Calculated properties

formula	space group	theory	result
rhombohedral PdAu	R-3m	r2SCAN	lattice parameter along the a axis 2.855 Å; cell length c 13.80 Å; mass density 15.51 g/cm3; mean distance to the closest neighbouring atom 2.830 Å; shortest Au–X distance (X in the first shell) 2.830 Å; largest Au–ligand distance in the first coordination shell 2.855 Å
trigonal Cr3NbTi2N6	P3m1	PBEsol	lattice parameter along the a axis 2.980 Å; cell length c 14.20 Å; mass density 6.519 g/cm3; mean distance to the closest neighbouring atom 2.065 Å